{"compound": "MgHgTe₂(11-20)", "space_group": "No. 160", "system": "4.6 Å film", "method": "revTPSS", "remark": "doubtful: it includes the strain energy of another functional's geometry", "γ_surf [J/m^2]": 0.2}
{"compound": "rhombohedral MoB₂(11-20)", "system": "4.5 Å film", "method": "DFT (PBEsol)", "γ_surf [J/m^2]": 3.3}
{"compound": "TiSi2-type TiGe₂(100)", "system": "5.0 Å film", "method": "optB88-vdW", "remark": "doubtful: it includes the strain energy of another functional's geometry", "γ_surf [J/m^2]": 1.5}
{"compound": "CdZnSe₂(11-20)", "space_group": "No. 156", "system": "4.1 Å film", "method": "DFT (PBEsol)", "γ_surf [J/m^2]": 0.3}
{"compound": "beta-Li₂SO₄(001)", "system": "8.0 Å film", "method": "DFT (PBE)", "γ_surf [J/m^2]": 0.2}
{"compound": "NaAlGe", "space_group": "P4/nmm", "system": "(100) surface, 8.3 Å film", "method": "r2SCAN meta-GGA", "γ_surf [J/m^2]": 0.7}
{"compound": "Ca4P2O", "space_group": "I4/mmm", "system": "(100) surface, 4.5 Å film", "method": "DFT (PBE)", "γ_surf [J/m^2]": 0.7}
{"compound": "CrF2", "space_group": "P21/c", "system": "(001) surface, 11.8 Å film", "method": "RPBE", "remark": "doubtful: it includes the strain energy of another functional's geometry", "γ_surf [J/m^2]": 0.6}
{"compound": "AgPt₃Au₂(100)", "space_group": "No. 5", "system": "4.6 Å film", "method": "rev-vdW-DF2", "remark": "doubtful: it includes the strain energy of another functional's geometry", "γ_surf [J/m^2]": 1.4}
{"compound": "W₂Mo(10-10)", "space_group": "No. 164", "system": "3.9 Å film", "method": "SevenNet-0 (machine-learned potential)", "γ_surf [J/m^2]": 4.6}
{"compound": "AuCuI2", "space_group": "P3m1", "system": "(11-20) surface, 8.9 Å film", "method": "DFT (PBE)", "γ_surf [J/m^2]": -0.1}
{"compound": "InGaSb₂(11-20)", "space_group": "No. 156", "system": "4.5 Å film", "method": "DFT (PBEsol)", "γ_surf [J/m^2]": 0.4}
{"compound": "Ga₂AlAs₃(010)", "space_group": "No. 44", "system": "18.1 Å film", "method": "DFT (PBE)", "remark": "doubtful: it includes the strain energy of another functional's geometry", "γ_surf [J/m^2]": 0.5}
{"compound": "Te8S", "space_group": "C2", "system": "(100) surface, 3.7 Å film", "method": "DFT (PBEsol)", "γ_surf [J/m^2]": 0.2}
{"compound": "Tl₂NiSnTe₄(100)", "space_group": "No. 121", "system": "8.4 Å film", "method": "PET-OMat-S (machine-learned potential)", "γ_surf [J/m^2]": 0.1}
{"compound": "hcp Al(11-20)", "space_group": "No. 194", "system": "21.5 Å film", "method": "PET-OMAD-S (machine-learned potential)", "γ_surf [J/m^2]": 1.1, "expt.": "Al (phase not stated): mean surface energy = 1.08 J/m² (at melting point)"}
{"compound": "Sn₂CGe(11-20)", "space_group": "No. 160", "system": "7.8 Å film", "method": "DFT (PBEsol)", "γ_surf [J/m^2]": 0.6}
{"compound": "RuIr(11-20)", "space_group": "No. 187", "system": "5.5 Å film", "method": "rVV10", "remark": "doubtful: it includes the strain energy of another functional's geometry", "γ_surf [J/m^2]": 3.4}
{"compound": "ZrSiO₄(110)", "space_group": "No. 216", "system": "8.8 Å film", "method": "PW91", "γ_surf [J/m^2]": 1.4}
{"compound": "Zr₂Ir(101)", "space_group": "No. 140", "system": "4.3 Å film", "method": "PET-OMAD-S (machine-learned potential)", "γ_surf [J/m^2]": 1.8}
{"compound": "W₄BO(100)", "space_group": "No. 119", "system": "4.4 Å film", "method": "PET-OMat-S (machine-learned potential)", "γ_surf [J/m^2]": 1.5}
{"compound": "TaMo₄(010)", "space_group": "No. 69", "system": "6.7 Å film", "method": "EAM (force field)", "γ_surf [J/m^2]": 2.1}
{"compound": "SiO₂(010)", "space_group": "No. 33", "system": "10.7 Å film", "method": "MACE-MPA-0 (machine-learned potential)", "γ_surf [J/m^2]": 1.9, "expt.": "SiO2 (amorphous): mean surface energy = 0.259 J/m² (296 K, surface in air, HF solution calorimetry)"}
{"compound": "PtNiGeSi(010)", "space_group": "No. 11", "system": "5.4 Å film", "method": "DFT (PBE)", "γ_surf [J/m^2]": 1.4}